DFT results

Calculations on 2H-tin disulfide with PBE+D3(BJ) yield a computed band gap of 1.1 eV. In the lab, SnS2 (P-3m1) shows a band gap of 2.2 eV (n-type).
With GW (G0W0@PBE), we obtain for zinc-blende boron phosphide a computed band gap of 1.9 eV. In the lab, it shows a band gap of 2.0 eV (298 K).
With LDA, we obtain for TiPt2SeTe5 (P3m1) a computed band gap of 0.0 eV.
With GW (G0W0@PBE), we obtain for ordered In0.5Al0.5N (P3m1) a computed band gap of 1.7 eV. Measurements on In0.5Al0.5N (alloy, wurtzite, P63mc) find an optical gap of 2.56 eV (film, sputtered on sapphire, degenerate n-type 10^20-10^21 cm-3, Burstein-Moss shifted).
Calculations on Cd4CBr4 (I4/mmm) with PBE yield a computed band gap of 0.0 eV.
With PBEsol, we obtain for tungsten trioxide (WO3) (P2_1/c) (remark: doubtful) a computed band gap of 1.7 eV. Experiment gives WO3 (phase not stated) a band gap of 2.8 eV (indirect, approximate).
Calculations on chromium nitride (CrN) (I4/mmm) with PBEsol yield a computed band gap of 0.0 eV.
With PBE, we obtain for a nanosheet of ZnBi2Te4 a computed band gap of 0.6 eV.
With PBEsol, we obtain for NaLaHf2O6 (Fm-3m) (at 12 GPa) a computed band gap of 2.9 eV.
Calculations on YGaAs2 (P3m1) (at 4 GPa) with GW (G0W0@PBEsol) yield a computed band gap of 0.9 eV.
Calculations on Ga2AlP2As (P3m1) with PBE0@PBE yield a computed band gap of 2.7 eV.
With B3LYP, we obtain for ordered Mg0.5Zn0.5Cl2 (Cmmm) a computed band gap of 5.1 eV.
Calculations on indium oxide (In2O3) (P3_121) (+1% biaxial strain in the (11-20) plane) with PBE0@PBE yield a computed band gap of 2.1 eV. As measured, unstrained In2O3 (cubic bixbyite, Ia-3) has a band gap of 2.9 eV (indirect).
Calculations on SnO (P63mc) with HSE06 yield a computed band gap of 1.8 eV. Experimentally, SnO (P4/nmm) has a band gap of 0.7 eV.
Calculations on Sc2In3Al2N7 (R3m) (+1.5% uniaxial strain along [0001], other dimensions held) with r2SCAN yield a computed band gap of 2.0 eV.
Calculations on a nanosheet of CrGaS2I2 with r2SCAN yield a computed band gap of 0.9 eV.